Within r2SCAN, orthorhombic Mn$_5$Co$_6$Ga (Cmmm, #65) is found to have an average vacancy-set energy of 1.58 eV.